Q: What does PET-OMat-S (machine-learned potential) give for CePd2In8 (C2/m)?
A: The bulk modulus is 57 GPa.

Q: What does HSE give for S substituting for O (6-fold site) in K3NO3 (I4cm) (1 in 12) (remark: doubtful: it includes the strain energy of another functional's geometry)?
A: The substitution energy is 0.21 eV.

Q: What does HSE give for the (0001) surface plane of Co (P6/mmm) (thickness t = 4.0 Å) (remark: doubtful: the run may have ended in a false, metastable or unconverged electronic or spin state)?
A: The magnetic moment is 1.90 μB per atom.

Q: What does MS-B86bl give for a 2D sheet of SiS (Cmc2_1) (1-layer)?
A: The electron affinity is 4.39 eV.

Task: estimate the GGA-PBEsol result for the (1 1 0) surface plane of FeCo4Al3 (P4/mmm) (thickness t = 8.0 Å).
Answer: work function 4.94 eV

Task: estimate the HISS result for a (100) film of YCu2Si2 (about 8 Å thick, with Ni for the outermost Cu).
Answer: work function 4.30 eV

Q: What does HSEsol give for the (0 0 1) surface plane of K2UO4 (I4/mmm) (thickness t = 13.2 Å)?
A: The calculated smallest direct gap is 4.151 eV.

Q: What does GGA-PBEsol give for a neutral Ba-on-La antisite in BaLa2RuO6 (R-3) (40-atom cell)?
A: The net spin moment of the cell is 9 μB and the largest spin moment on one atom is 1.549 μB.

Q: What does GGA-PBEsol give for the (1 0 1) surface plane of V5Se4 (I4/m) (thickness t = 9.2 Å)?
A: The work function is 3.88 eV.

Q: What does GGA-PBEsol give for the (010) surface of Pb3SnSSe3 (Cm) (8.5 Å film)?
A: The calculated band gap is 0.89 eV.

Task: estimate the HSE result for V_Cu^{×} in CsCuC2 (P4_2/mmc) (pure-element reservoirs, 32-atom supercell) (remark: doubtful: it includes the strain energy of another functional's geometry).
Answer: formation energy 3.95 eV

Q: What does GAM give for Ga substituting for Hg (site 2 of 2) in CdHg4Te5 (Cm) (1 in 12) (remark: doubtful: it includes the strain energy of another functional's geometry)?
A: The substitution energy is -0.31 eV.

Task: estimate the HSEsol result for the (111) surface of RhNi3 (Pm-3m) (4.1 Å film) (remark: doubtful: it includes the strain energy of another functional's geometry).
Answer: surface energy 1.86 J/m²

Task: estimate the vdW-DF result for a 2D sheet of TiMnSe4 (C2/m) (1-layer).
Answer: work function 5.41 eV

Task: estimate the HSE03 result for Sr3MgIn2 (P2/m).
Answer: volume 34.7 Å³ per atom

Task: estimate the r2SCAN+rVV10 result for W2S3Se (Cm) (remark: doubtful).
Answer: electron effective mass 0.53 electron masses